Calculated properties

formula & symmetry & case & theory & result \\
\hline
(001)-oriented LiAg$_{2}$ surface & P2/m & slab thickness = 6.7 Å & DFT (LDA) & nearest-neighbor distance averaged over all atoms 2.743 Å; height difference between the highest and lowest nuclei in the film 4.656 Å; minimum distance between any two atoms 2.743 Å \\
PtCu$_{4}$ & - & (001) thin film, t$_{film}$ ≈ 13 Å, surface ∥ parent {110}_cubic, outermost Cu → Ag & DFT-PBE & nearest-neighbor distance averaged over all atoms 2.614 Å; height difference Δz between the highest and lowest atoms 12.39 Å; nearest-neighbour separation between a substitutional atom and the host film 2.718 Å \\
SiS$_{2}$ (silicon(IV) sulfide) & P4$_{2}$/nmc & isolated sheet, 4-layer & r2SCAN+D3(BJ) & nearest-neighbor distance averaged over all atoms 2.145 Å; height difference Δz between the highest and lowest atoms 19.30 Å; average interlayer spacing 5.540 Å \\
(11$\bar{2}$0)-oriented CuPt-ordered GaAs$_{0.5}$Sb$_{0.5}$ surface & - & slab thickness = 4.2 Å & DFT-PBEsol & nearest-neighbor distance averaged over all atoms 2.470 Å; height difference between the highest and lowest nuclei in the film 2.890 Å; minimum distance between any two atoms 2.418 Å \\
PbS (lead monosulfide) & - & (001) thin film, roughly 12 Å in thickness, outermost Pb sites occupied by Cd & rVV10 & nearest-neighbor distance averaged over all atoms 2.728 Å; height difference Δz between the highest and lowest atoms 8.960 Å; nearest-neighbour separation between a substitutional atom and the host film 2.609 Å \\
RuRh & R-3m & (11-20) surface, 8.0 Å film & DFT-PBEsol & nearest-neighbor distance averaged over all atoms 2.543 Å; height difference between the highest and lowest nuclei in the film 6.506 Å; minimum distance between any two atoms 2.505 Å \\
Pd2GeSi & Pmn21 & (100) surface, 3.5 Å film & DFT-PBE & nearest-neighbor distance averaged over all atoms 2.321 Å; height difference between the highest and lowest nuclei in the film 2.881 Å; minimum distance between any two atoms 2.309 Å \\
(11$\bar{2}$0)-oriented AlB2-type chromium diboride surface & - & slab thickness = 4.4 Å & DFT-PBEsol & nearest-neighbor distance averaged over all atoms 1.867 Å; height difference between the highest and lowest nuclei in the film 3.068 Å; minimum distance between any two atoms 1.703 Å \\
CoN & F-43m & (110) surface, 4.5 Å film & DFT-PBE & nearest-neighbor distance averaged over all atoms 1.772 Å; height difference between the highest and lowest nuclei in the film 3.061 Å; minimum distance between any two atoms 1.740 Å \\
(100)-oriented RuGa$_{3}$ surface & P4$_{2}$/mnm & slab thickness = 12.8 Å & DFT (LDA) & nearest-neighbor distance averaged over all atoms 2.420 Å; height difference between the highest and lowest nuclei in the film 11.46 Å; minimum distance between any two atoms 2.392 Å \\
GeSiN2O & Cc & (010) surface, 11.4 Å film & DFT-PBE & nearest-neighbor distance averaged over all atoms 1.697 Å; height difference between the highest and lowest nuclei in the film 10.07 Å; minimum distance between any two atoms 1.623 Å \\
(11$\bar{2}$0)-oriented La$_{2}$ScAlO$_{6}$ surface & R$\bar{3}$ & slab thickness = 8.4 Å & DFT-PBE & nearest-neighbor distance averaged over all atoms 2.011 Å; height difference between the highest and lowest nuclei in the film 7.571 Å; minimum distance between any two atoms 1.834 Å \\